Calculated properties

With r²SCAN on HSE06 geometries, we obtain for a pair made of Hf replacing Al and an O vacancy in alpha-aluminum oxide (space group #167) (charge 0, spin 1/2, about C1 symmetry, nucleus: O with 4 Al at 1.85 to 2.02 Å, 3.27 Å from the atom with the most spin) a ¹⁷O C<sub>Q</sub> of 2.16 MHz and an integrated spin magnetization in the atom's Voronoi volume of 0.044 electrons.

With r²SCAN on HSE06 geometries, we obtain for Ti on Hf's site next to interstitial O in monoclinic HfO2 (space group P21/c) (charge -1, spin 1/2, about C1 symmetry, nucleus: O with 3 Hf at 2.05 to 2.10 Å, 4.43 Å from the atom with the most spin) (remark: this charge is never the stable one; the sign means little, as η is near 1) a ¹⁷O C<sub>Q</sub> of -0.70 MHz.

With r²SCAN on HSE06 geometries, we obtain for a pair made of C replacing O and Ti replacing In in bixbyite indium(III) oxide (space group #206) (charge +2, spin 1/2, on the In site with 6 O at a mean 2.19 Å, about C1 symmetry, nucleus: O with 1 C at 1.37 Å and 1 Ti at 2.00 Å, 1.37 Å from the atom with the most spin) a ¹⁷O C<sub>Q</sub> of -5.64 MHz and an integrated spin magnetization in the atom's Voronoi volume of 0.171 electrons.

With PBEsol on HSE06 geometries, we obtain for a pair made of F replacing O and an O vacancy in hafnium orthosilicate (HfSiO<sub>4</sub>) (space group #141) (charge 0, spin 1/2, about Cs symmetry, nucleus: O with 1 Si at 1.63 Å and 2 Hf at 2.13 to 2.24 Å, 2.97 Å from the atom with the most spin) (remark: this charge is never the stable one; the sign means little, as η is near 1) a ¹⁷O C<sub>Q</sub> of -2.62 MHz.

With r²SCAN on HSE06 geometries, we obtain for a pair made of Ga replacing Hf and Y replacing Zr in HZO (HfZrO<sub>4</sub>) (space group #7) (polar orthorhombic phase, Hf and Zr in alternate (001) planes, charge -1, spin 1/2, about C1 symmetry, nucleus: O with 1 Ga at 2.00 Å, 1 Hf at 2.29 Å and 1 Y at 2.42 Å, with the most spin) (remark: this charge is never the stable one) a ¹⁷O C<sub>Q</sub> of -11.3 MHz and an integrated spin magnetization in the atom's Voronoi volume of 0.721 electrons.

Calculations on a pair made of Ga replacing Zr and Ti replacing Zr in monoclinic zirconium dioxide (space group #14) (charge 0, spin 1/2, about C1 symmetry, nucleus: O with 1 Ti at 2.08 Å and 3 Zr at 2.19 to 2.38 Å, 2.47 Å from the atom with the most spin) with HSE (remark: a lower, rearranged state exists; the sign means little, as η is near 1) yield a ¹⁷O C<sub>Q</sub> of -1.81 MHz and an asymmetry parameter of the electric-field-gradient (EFG) tensor of 0.93.

Calculations on Hf on Si's site next to Zr on Si's site in α-quartz SiO2 (space group P3221) (charge -1, spin 1/2, about C1 symmetry, nucleus: O with 2 Si at 1.61 to 1.62 Å, 3.58 Å from the atom with the most spin) with r²SCAN on HSE06 geometries (remark: a lower, rearranged state exists) yield a ¹⁷O C<sub>Q</sub> of -5.03 MHz and an integrated spin magnetization in the atom's Voronoi volume of 0.028 electrons.

Calculations on a pair made of B replacing Mg and an O vacancy in magnesia (MgO) (charge +2, spin 1/2, about Cs symmetry, nucleus: O with 6 Mg at 2.07 to 2.15 Å, 3.69 Å from the atom with the most spin) with r²SCAN on HSE06 geometries yield a ¹⁷O C<sub>Q</sub> of -0.57 MHz and an integrated spin magnetization in the atom's Voronoi volume of 0.020 electrons.

With r²SCAN on HSE06 geometries, we obtain for K replacing Ga in monoclinic gallium(III) oxide (charge +2, spin 2, on the Ga site with 4 O at a mean 1.84 Å, about C1 symmetry, nucleus: O with 2 Ga at 1.87 to 1.96 Å and 1 K at 2.36 Å, 3.69 Å from the atom with the most spin) (remark: a lower, rearranged state exists; the ground state is unsure) a ¹⁷O C<sub>Q</sub> of -11.4 MHz and an integrated spin magnetization in the atom's Voronoi volume of 0.737 electrons.

Calculations on a pair made of As replacing Ge and F replacing O in rutile germania (charge +1, spin 1/2, about Cs symmetry, nucleus: O with 2 Ge at 1.86 to 1.93 Å and 1 As at 1.90 Å, 1.9 Å from the atom with the most spin) with r²SCAN on HSE06 geometries (remark: this charge is never the stable one) yield a ¹⁷O C<sub>Q</sub> of 8.33 MHz and an integrated spin magnetization in the atom's Voronoi volume of 0.114 electrons.

Calculations on an oxygen divacancy in zircon (ZrSiO<sub>4</sub>) (charge +1, spin 1/2, about C2v symmetry, nucleus: O with 1 Si at 1.63 Å and 2 Zr at 2.16 to 2.24 Å, 3.52 Å from the atom with the most spin, mean of 4 alike) with r²SCAN on HSE06 geometries yield a ¹⁷O C<sub>Q</sub> of -2.31 MHz and an integrated spin magnetization in the atom's Voronoi volume of 0.018 electrons.

Calculations on Hf on La's site next to Hf on La's site in hexagonal La2O3 (space group P-3m1) (charge -1, spin 1/2, about C1 symmetry, nucleus: O with 4 La at 2.32 to 2.39 Å, 4.5 Å from the atom with the most spin) with r²SCAN on HSE06 geometries (remark: this charge is never the stable one; the cell is far too small for this state) yield a ¹⁷O C<sub>Q</sub> of 0.77 MHz and an integrated spin magnetization in the atom's Voronoi volume of 0.064 electrons.

With r²SCAN on HSE06 geometries, we obtain for a pair made of Na replacing Sr and Na replacing Sr in antiferrodistortive STO (charge -1, spin 1/2, about C1 symmetry, nucleus: O with 2 Ti at 1.89 to 2.08 Å and 2 Sr at 2.63 to 2.73 Å, 2.65 Å from the atom with the most spin, mean of 2 alike) (remark: this charge is never the stable one; some of the distortion may be the host's own) a ¹⁷O C<sub>Q</sub> of -1.84 MHz and an integrated spin magnetization in the atom's Voronoi volume of 0.097 electrons.

With r²SCAN on HSE06 geometries, we obtain for Al on Y's site next to N on O's site in cubic Y2O3 (space group Ia-3) (charge +2, spin 1/2, on the Y site with 6 O at a mean 2.28 Å, about C1 symmetry, nucleus: O with 3 Y at 2.18 to 2.20 Å, 2.99 Å from the atom with the most spin) a ¹⁷O C<sub>Q</sub> of 1.06 MHz and an integrated spin magnetization in the atom's Voronoi volume of 0.024 electrons.

With r²SCAN on HSE06 geometries, we obtain for a pair made of Ag replacing Zn and a H interstitial in zinc(II) oxide (ZnO) (charge +1, spin 1/2, about Cs symmetry, nucleus: O with 3 Zn at 2.01 Å and 1 Ag at 2.17 Å, 2.17 Å from the atom with the most spin) (remark: sensitive to the k-mesh) a ¹⁷O C<sub>Q</sub> of -4.00 MHz and an integrated spin magnetization in the atom's Voronoi volume of 0.214 electrons.